Calculated properties

HSE gives InB3SbAs3 [P1] a calculated Eg of 0.38 eV. AM05 gives Al2Zn3S5Se [R3] ((0001) plane strained biaxially by +2%) a calculated minimum direct energy gap of 2.278 eV.